Computed values

We ran HSE06 on a pair made of a F substitutional on O and H in an interstitial position (F(O)–Hᵢ) in α-quartz SiO₂ (N↑ − N↓ equivalent to 1 μB at q = -1 and 0 μB at q = -2) (remark: it has rearranged away from the named sites; one charge is never the lowest (negative U); the pair isn't bound at some charges; such energies were too low in their lab check) and found that its E_opt (vertical), electron photoionization to the conduction band from charge -2 is 3.31 eV and its vertical emission energy for radiative capture of a hole by the defect in charge state -2 is 4.52 eV.

When N on O's site in anatase TiO2 (I41/amd) (net spin 0 μB at charge +1 and 1 μB at charge 0, in a metastable form at charge +1) is calculated with r2SCAN (remark: one charge is never the lowest (negative U); a lower electronic state was found; the host also self-traps holes; such energies were too low in their lab check), the optical ionization energy (vertical) for hole detrapping from charge +1 is 0.78 eV.

When a B substitutional on Mg (B(Mg)) in MgO (Fm-3m) (N↑ − N↓ equivalent to 1 μB at q = 0 and 0 μB at q = -1) is calculated with HSE06 (remark: such energies were too low in their lab check), the E_opt (vertical), electron photoionization to the conduction band from charge -1 is 3.19 eV and the vertical emission energy for radiative capture of a hole by the defect in charge state -1 is 3.35 eV.

We ran HISS on a Ni substitutional on Zr (Ni(Zr)) in m-ZrO₂ (μ_tot(q = +2) = 2 μB, μ_tot(q = +1) = 1 μB, q = +1 in a metastable atomic configuration) (remark: the same atoms are lower as another defect; the host also self-traps holes; such values missed their lab check) and found that its optical ionization energy (vertical) for hole detrapping from charge +2 is 2.27 eV.